Computed values

rSCAN gives a nanosheet of TiSTe (+0.75% uniaxial strain in its plane, at right angles to a shortest lattice vector) a workfunction of 5.2 eV.
DFT-PBE gives a sheet of ZrTiTe4 (+1.2% biaxial strain in its plane) a workfunction of 4.9 eV.
DFT-PBE predicts that a sheet of MoNbTe4 (on the lattice of MoReTe4) has a workfunction of 4.9 eV.
DFT-HSE06 gives a nanosheet of GeSc₂S₂Te₂ (remark: doubtful) a workfunction of 5.2 eV.
revPBE gives a nanosheet of NbWS₂Se₂ (+1.5% biaxial strain in its plane) (remark: doubtful) a workfunction of 5.7 eV.
DFT-PBEsol predicts that a nanosheet of C (-1.5% biaxial strain in its plane) (remark: doubtful) has a workfunction of 4.2 eV.
DFT (LDA) predicts that a sheet of WSnSe4 has a workfunction of 5.3 eV.
WC gives a nanosheet of TaS₂ a workfunction of 5.2 eV.
PBE+SOC gives a nanosheet of V₂CO₂ a workfunction of 6.6 eV.
DFT-PBEsol gives a nanosheet of VS₂ (+2.4% biaxial strain in its plane) (remark: doubtful: the cells may be in different spin or electronic states, so their differences needn't come from the stated change) a workfunction of 5.6 eV.
rSCAN predicts that a sheet of Nb2ReS6 has a workfunction of 5.9 eV.
DFT (LDA) predicts that a sheet of SnTiS2Se2 (on the lattice of SnGeS2Se2) (remark: doubtful) has a workfunction of 6.2 eV.
HSEsol predicts that a sheet of Ga (remark: doubtful: this k-mesh is coarse for a metal) has a workfunction of 4.0 eV.
DFT-PBE predicts that a sheet of ZrSeTe has a workfunction of 5.0 eV.
revPBE predicts that a sheet of MoVS4 has a workfunction of 5.8 eV.
DFT-PBEsol gives a nanosheet of WCrO₆ (on the lattice of WMoO6) (remark: doubtful) a workfunction of 7.4 eV.